4H-silicon carbide, vanadium-on-Si substitution paired with a vacant C site, ground-state configuration in each charge state by HSE06 (remark: not checked against measurements) => lowest of the three principal elastic dipole components, charge -1, Fermi level pinned to the VBM (positive = lattice dilation) -14.8 eV, P$_{2}$ (principal elastic dipole components ordered P$_{1}$ ≤ P$_{2}$ ≤ P$_{3}$, positive = expansive), q = -1, E$_{F}$ = E$_{VBM}$ 4.6 eV, largest elastic dipole eigenvalue at charge -1, Fermi energy at the valence-band maximum (positive if the lattice expands) 4.6 eV
A-lanthanum oxide, Hf-on-La substitution paired with a Zr-on-La substitution, ground-state configuration in each charge state by HSE06 (remark: not checked against measurements) => algebraically smallest eigenvalue of P$_{ij}$, the elastic dipole tensor, in the 0 charge state (positive if the crystal expands) -13.8 eV, middle principal value of the elastic dipole tensor P$_{ij}$ at q = 0 (positive = expands the crystal) -3.4 eV, maximum eigenvalue of the elastic dipole tensor P$_{ij}$ for q = 0 (positive = expansive) 0.9 eV
zinc-blende ZnS (space group F-43m), Si-on-Zn substitution paired with a vacant Zn site, in the lowest-lying minimum on its diffusion path by r²SCAN (remark: not checked against measurements) => algebraically smallest eigenvalue of P$_{ij}$, the elastic dipole tensor, in the 0 charge state (positive if the crystal expands) -4.9 eV, middle principal value of the elastic dipole tensor P$_{ij}$ at q = 0 (positive = expands the crystal) -4.8 eV, maximum eigenvalue of the elastic dipole tensor P$_{ij}$ for q = 0 (positive = expansive) -3.2 eV
α-quartz silica, Zr-on-Si substitution paired with interstitial F, ground-state configuration in each charge state by HSE06 (remark: not checked against measurements) => lowest of the three principal elastic dipole components, charge -1, Fermi level pinned to the VBM (positive = lattice dilation) 4.3 eV, P$_{2}$ (principal elastic dipole components ordered P$_{1}$ ≤ P$_{2}$ ≤ P$_{3}$, positive = expansive), q = -1, E$_{F}$ = E$_{VBM}$ 7.4 eV, largest elastic dipole eigenvalue at charge -1, Fermi energy at the valence-band maximum (positive if the lattice expands) 17.3 eV
zinc-blende ZnSe (space group F-43m), vacant Zn site paired with a vacant Zn site, ground-state configuration in each charge state by DD-r2SCAN (remark: not checked against measurements) => lowest of the three principal elastic dipole components, charge -2, Fermi level pinned to the VBM (positive = lattice dilation) -10.8 eV, P$_{2}$ (principal elastic dipole components ordered P$_{1}$ ≤ P$_{2}$ ≤ P$_{3}$, positive = expansive), q = -2, E$_{F}$ = E$_{VBM}$ -3.9 eV, largest elastic dipole eigenvalue at charge -2, Fermi energy at the valence-band maximum (positive if the lattice expands) -2.8 eV
diamond (carbon), S on a lattice site paired with interstitial H, ground-state configuration in each charge state by DD-r2SCAN => algebraically smallest eigenvalue of P$_{ij}$, the elastic dipole tensor, in the 0 charge state (positive if the crystal expands) 16.9 eV, middle principal value of the elastic dipole tensor P$_{ij}$ at q = 0 (positive = expands the crystal) 24.9 eV, maximum eigenvalue of the elastic dipole tensor P$_{ij}$ for q = 0 (positive = expansive) 50.4 eV
zinc-blende GaAs (space group F-43m), As on Ga's site next to Cu on Ga's site, in its lowest form at each charge by DD-r2SCAN => lowest of the three principal elastic dipole components, charge -1, Fermi level pinned to the VBM (positive = lattice dilation) -0.7 eV, P$_{2}$ (principal elastic dipole components ordered P$_{1}$ ≤ P$_{2}$ ≤ P$_{3}$, positive = expansive), q = -1, E$_{F}$ = E$_{VBM}$ 1.7 eV, largest elastic dipole eigenvalue at charge -1, Fermi energy at the valence-band maximum (positive if the lattice expands) 1.9 eV
HZO (space group Pc), Ta-on-Hf substitution paired with interstitial H, atomically ordered alloy, global-minimum geometry for each charge state q by DD-r2SCAN (remark: not checked against measurements) => algebraically smallest eigenvalue of P$_{ij}$, the elastic dipole tensor, in the 0 charge state (positive if the crystal expands) -4.2 eV, middle principal value of the elastic dipole tensor P$_{ij}$ at q = 0 (positive = expands the crystal) -1.1 eV, maximum eigenvalue of the elastic dipole tensor P$_{ij}$ for q = 0 (positive = expansive) 0.5 eV
α-Al2O3 (space group R-3c), C on Al's site next to Ge on Al's site, in its lowest form at each charge by HSE06 (remark: the supercell may bias an open shell's anisotropy; not checked against measurements) => lowest of the three principal elastic dipole components, charge +1, Fermi level pinned to the VBM (positive = lattice dilation) -7.0 eV, P$_{2}$ (principal elastic dipole components ordered P$_{1}$ ≤ P$_{2}$ ≤ P$_{3}$, positive = expansive), q = +1, E$_{F}$ = E$_{VBM}$ -7.0 eV, largest elastic dipole eigenvalue at charge +1, Fermi energy at the valence-band maximum (positive if the lattice expands) 14.4 eV
Si2N2O (space group Cmc21), B on Si's site next to B on Si's site, in its lowest form at each charge by DD-r2SCAN (remark: the supercell may bias an open shell's anisotropy; not checked against measurements) => lowest of the three principal elastic dipole components, charge -1, Fermi level pinned to the VBM (positive = lattice dilation) -17.1 eV, P$_{2}$ (principal elastic dipole components ordered P$_{1}$ ≤ P$_{2}$ ≤ P$_{3}$, positive = expansive), q = -1, E$_{F}$ = E$_{VBM}$ -14.1 eV, largest elastic dipole eigenvalue at charge -1, Fermi energy at the valence-band maximum (positive if the lattice expands) -13.0 eV
C-type yttrium oxide, Bi-on-Y substitution, ground-state configuration in each charge state by HSE06 (remark: not checked against measurements) => algebraically smallest eigenvalue of P$_{ij}$, the elastic dipole tensor, in the 0 charge state (positive if the crystal expands) 4.5 eV, middle principal value of the elastic dipole tensor P$_{ij}$ at q = 0 (positive = expands the crystal) 4.5 eV, maximum eigenvalue of the elastic dipole tensor P$_{ij}$ for q = 0 (positive = expansive) 5.1 eV
monoclinic hafnium oxide, Ca-on-Hf substitution paired with a S-on-O substitution, ground-state configuration in each charge state by r²SCAN (remark: not checked against measurements) => lowest of the three principal elastic dipole components, charge +2, Fermi level pinned to the VBM (positive = lattice dilation) 15.4 eV, P$_{2}$ (principal elastic dipole components ordered P$_{1}$ ≤ P$_{2}$ ≤ P$_{3}$, positive = expansive), q = +2, E$_{F}$ = E$_{VBM}$ 20.3 eV, largest elastic dipole eigenvalue at charge +2, Fermi energy at the valence-band maximum (positive if the lattice expands) 29.9 eV
β-gallium oxide (space group C2/m), Zr-on-Ga substitution paired with a vacant Ga site, ground-state configuration in each charge state by r²SCAN (remark: not checked against measurements) => lowest of the three principal elastic dipole components, charge -2, Fermi level pinned to the VBM (positive = lattice dilation) 3.1 eV, P$_{2}$ (principal elastic dipole components ordered P$_{1}$ ≤ P$_{2}$ ≤ P$_{3}$, positive = expansive), q = -2, E$_{F}$ = E$_{VBM}$ 8.9 eV, largest elastic dipole eigenvalue at charge -2, Fermi energy at the valence-band maximum (positive if the lattice expands) 19.0 eV
tetragonal germanium dioxide, S-on-O substitution paired with a vacant O site, in the lowest-lying minimum on its diffusion path by PBEsol (remark: a rival form or path lies close; not checked against measurements) => lowest of the three principal elastic dipole components, charge +2, Fermi level pinned to the VBM (positive = lattice dilation) 16.0 eV, P$_{2}$ (principal elastic dipole components ordered P$_{1}$ ≤ P$_{2}$ ≤ P$_{3}$, positive = expansive), q = +2, E$_{F}$ = E$_{VBM}$ 20.5 eV, largest elastic dipole eigenvalue at charge +2, Fermi energy at the valence-band maximum (positive if the lattice expands) 27.8 eV
anatase titanium dioxide, interstitial Fe, in the lowest-lying minimum on its diffusion path by r²SCAN (remark: the supercell may bias an open shell's anisotropy; not checked against measurements) => lowest of the three principal elastic dipole components, charge +3, Fermi level pinned to the VBM (positive = lattice dilation) 11.5 eV, P$_{2}$ (principal elastic dipole components ordered P$_{1}$ ≤ P$_{2}$ ≤ P$_{3}$, positive = expansive), q = +3, E$_{F}$ = E$_{VBM}$ 16.5 eV, largest elastic dipole eigenvalue at charge +3, Fermi energy at the valence-band maximum (positive if the lattice expands) 21.6 eV
wurtzite gallium nitride, Cd-on-Ga substitution paired with a Fe-on-Ga substitution, ground-state configuration in each charge state by DD-r2SCAN (remark: not checked against measurements) => lowest of the three principal elastic dipole components, charge -1, Fermi level pinned to the VBM (positive = lattice dilation) 12.0 eV, P$_{2}$ (principal elastic dipole components ordered P$_{1}$ ≤ P$_{2}$ ≤ P$_{3}$, positive = expansive), q = -1, E$_{F}$ = E$_{VBM}$ 12.1 eV, largest elastic dipole eigenvalue at charge -1, Fermi energy at the valence-band maximum (positive if the lattice expands) 13.6 eV